Computed values

PbInGaO4 (space group Imma)
functional: DFT-r2SCAN
remark: doubtful: the cell and its end members may not have kept one structure
energy of mixing from PbIn2O4 and PbGa2O4 in the Fd-3m structure: -22.12 meV/atom